First-principles data

r2SCAN-D4//rev-vdW-DF2 run on solid C7H16BN (SMILES [BH3-][N+]12CCC(CC1)CC2), molecular P213 phase with a 4-formula-unit primitive cell (remark: the same calculation in rev-vdW-DF2 missed its lab check on differences between like compounds; melting and decomposition are ignored) finished: log10 of the vapor pressure in Pa (25 °C) = 0.3, log10 of the vapor pressure in Pa (75 °C) = 2.3, log10 of the vapor pressure in Pa (125 °C) = 3.8, log10 of the vapor pressure in Pa (175 °C) = 5.0, sublimation temperature at a vapor pressure of 1 Torr = 343 K